Computed values

- tetragonal Cu<sub>2</sub>GeO<sub>4</sub> (I4<sub>1</sub>/a, #88): r²SCAN+U+rVV10 lead of the best altermagnetic order over the best other -1.0 meV per magnetic atom
- tetragonal NiAs<sub>2</sub>O<sub>6</sub> (P4<sub>2</sub>/mnm, #136): r²SCAN+U lead of the best altermagnetic order over the best other -11.3 meV per magnetic atom
- tetragonal NaCe<sub>2</sub>Cl<sub>6</sub> (P4<sub>2</sub>/m, #84): r²SCAN+U lead of the best altermagnetic order over the best other -0.4 meV per magnetic atom
- orthorhombic Cu<sub>2</sub>BeO<sub>3</sub> (Cmc2<sub>1</sub>, #36): r²SCAN+U lead of the best altermagnetic order over the best other -89.5 meV per magnetic atom